Simulation summary

[RPBE-D3//r²SCAN+rVV10] SiCl4/a-SiO2 (dried surface, strained exposed Si, 1.4 free OH nm⁻²), coverage 0.69 per nm², intact (remark: the same calculation in r2SCAN+rVV10 missed its lab check; one small patch, and a learned potential made the glass; the surface is metastable, as it has a lower form; at best metastable, as a reacted form is lower in r2SCAN+rVV10): adsorption energy (negative if bound) = -0.50 eV